Computed values

Crystal & Symmetry & Case & Method & Remark & Result \\
\hline
Hf-Ti-Zr-Sn compound HfTiZrSn & P4mm & - & SOGGA & - & volume 20.0 Å³/atom \\
Be4MgSe4Te & Imm2 & - & r²SCAN & without LO-TO splitting & highest zone-center phonon frequency 565 cm-1 \\
LiHg2BSe4 & I-4 & +3% biaxial strain in the (001) plane & GGA-PBEsol & without LO-TO splitting & highest zone-center phonon frequency 553 cm-1 \\
Ta-Cr compound Ta$_3$Cr$_2$ & I4/mmm & - & LDA & - & volume 14.7 Å³/atom \\
Ta-Os compound Ta$_2$Os & P$\bar{3}$m1 & - & WC & - & density of states within about 0.2 eV of the Fermi level 0.400 states/eV per atom \\
Sc2NO & R-3m & - & MACE-MPA-0 (machine-learned potential) & without LO-TO splitting & highest zone-center phonon frequency 496 cm-1 \\
Zr$_3$S$_3$Se$_2$Te & P3m1 & - & HSE & doubtful: it includes the strain energy of another functional's geometry & formation energy -1.55 eV/atom \\
BeZn3Te3S & Cm & - & r²SCAN & - & static dielectric constant 10.0 \\